Calculated properties

Formula	Case	Theory	Remark	Energy above the polar Pca2_1 film [meV per formula unit]
tetragonal (P42/nmc) ZrO2 with Ge on 6.25% of the cation sites	clamped to the polar phase's (001) plane at -1% biaxial strain, in its own lowest orientation, one quasi-random Zr30Ge2O64 cell	GGA-PBEsol	the same calculation in r2SCAN+rVV10 missed its lab check	-12.5